{"formula": "Rb2AgTaS4", "sg": "Fddd, No. 70", "xc": "r2SCAN+rVV10", "rate of change of the band gap with pressure [meV/GPa]": -11.0, "theoretical band-gap deformation potential dE_g/d ln V [eV]": 0.21, "theoretical volume deformation potential of the minimum direct band gap [eV]": 0.23, "bulk modulus [GPa]": 19.3}
{"formula": "CuSbOSe", "sg": "Aem2", "xc": "DFT-r2SCAN", "rate of change of the band gap with pressure [meV/GPa]": -81.7, "theoretical band-gap deformation potential dE_g/d ln V [eV]": 2.41, "theoretical volume deformation potential of the minimum direct band gap [eV]": 0.51, "bulk modulus [GPa]": 29.5}
{"formula": "Cu2TiSe3", "sg": "P2_1/m, No. 11", "xc": "r2SCAN+rVV10", "rate of change of the band gap with pressure [meV/GPa]": -26.0, "theoretical band-gap deformation potential dE_g/d ln V [eV]": 0.70, "theoretical volume deformation potential of the minimum direct band gap [eV]": 0.51, "bulk modulus [GPa]": 27.0}
{"formula": "SrSn2I6", "sg": "C2/m, No. 12", "xc": "r2SCAN+rVV10", "rate of change of the band gap with pressure [meV/GPa]": -69.5, "theoretical band-gap deformation potential dE_g/d ln V [eV]": 0.94, "theoretical volume deformation potential of the minimum direct band gap [eV]": 1.54, "bulk modulus [GPa]": 13.6}
{"formula": "stannite-type Cu2ZnGeSe4", "xc": "DFT-r2SCAN", "rate of change of the band gap with pressure [meV/GPa]": 47.6, "theoretical band-gap deformation potential dE_g/d ln V [eV]": -3.24, "theoretical volume deformation potential of the minimum direct band gap [eV]": -3.24, "bulk modulus [GPa]": 68.1}
{"formula": "Y2CBr2", "sg": "R-3m, No. 166", "xc": "r2SCAN+rVV10", "rate of change of the band gap with pressure [meV/GPa]": -23.6, "theoretical band-gap deformation potential dE_g/d ln V [eV]": 0.80, "theoretical volume deformation potential of the minimum direct band gap [eV]": 0.86, "bulk modulus [GPa]": 33.7}
{"formula": "AgScTe2", "sg": "P-42_1m, No. 113", "xc": "r2SCAN+rVV10", "rate of change of the band gap with pressure [meV/GPa]": -14.5, "theoretical band-gap deformation potential dE_g/d ln V [eV]": 0.79, "theoretical volume deformation potential of the minimum direct band gap [eV]": 0.65, "bulk modulus [GPa]": 54.3}
{"formula": "Rb2Sn2O3", "sg": "R-3m, No. 166", "xc": "DFT-r2SCAN", "rate of change of the band gap with pressure [meV/GPa]": -112, "theoretical band-gap deformation potential dE_g/d ln V [eV]": 3.02, "theoretical volume deformation potential of the minimum direct band gap [eV]": 3.02, "bulk modulus [GPa]": 26.9}
{"formula": "Ba2AlSiP", "sg": "P2_1/m, No. 11", "xc": "r2SCAN+rVV10", "rate of change of the band gap with pressure [meV/GPa]": 2.7, "theoretical band-gap deformation potential dE_g/d ln V [eV]": -0.09, "theoretical volume deformation potential of the minimum direct band gap [eV]": 1.89, "bulk modulus [GPa]": 32.2}
{"formula": "LaAgTiO4", "sg": "P4/nmm", "xc": "DFT-r2SCAN", "rate of change of the band gap with pressure [meV/GPa]": 31.9, "theoretical band-gap deformation potential dE_g/d ln V [eV]": -4.04, "theoretical volume deformation potential of the minimum direct band gap [eV]": -12.9, "bulk modulus [GPa]": 127}
{"formula": "CuIn5Se4S4", "sg": "P-42m", "xc": "r2SCAN+rVV10", "rate of change of the band gap with pressure [meV/GPa]": 20.5, "theoretical band-gap deformation potential dE_g/d ln V [eV]": -0.80, "theoretical volume deformation potential of the minimum direct band gap [eV]": -0.80, "bulk modulus [GPa]": 39.0}
{"formula": "NbWO4", "sg": "Cmmm, No. 65", "xc": "r2SCAN+U", "rate of change of the band gap with pressure [meV/GPa]": -18.8, "theoretical band-gap deformation potential dE_g/d ln V [eV]": 4.28, "theoretical volume deformation potential of the minimum direct band gap [eV]": 3.98, "volume scaling exponent of the magnetic moment": 0.45, "bulk modulus [GPa]": 228}
{"formula": "In5As3S3", "sg": "Pmm2, No. 25", "xc": "r2SCAN+rVV10", "rate of change of the band gap with pressure [meV/GPa]": 25.5, "theoretical band-gap deformation potential dE_g/d ln V [eV]": -0.93, "theoretical volume deformation potential of the minimum direct band gap [eV]": -0.97, "bulk modulus [GPa]": 36.3}
{"formula": "C24H24N6O8S2Zn", "sg": "P-1", "xc": "r2SCAN+rVV10", "rate of change of the band gap with pressure [meV/GPa]": -91.2, "theoretical band-gap deformation potential dE_g/d ln V [eV]": 1.94, "theoretical volume deformation potential of the minimum direct band gap [eV]": 1.21, "bulk modulus [GPa]": 21.3}
{"formula": "chalcopyrite ZnGeN2", "xc": "DFT-r2SCAN", "rate of change of the band gap with pressure [meV/GPa]": 31.3, "theoretical band-gap deformation potential dE_g/d ln V [eV]": -5.87, "theoretical volume deformation potential of the minimum direct band gap [eV]": -5.87, "bulk modulus [GPa]": 188}
{"formula": "C10H7BrN2O2", "sg": "P-1", "xc": "r2SCAN+rVV10", "rate of change of the band gap with pressure [meV/GPa]": -69.5, "theoretical band-gap deformation potential dE_g/d ln V [eV]": 0.78, "theoretical volume deformation potential of the minimum direct band gap [eV]": 0.63, "bulk modulus [GPa]": 11.2}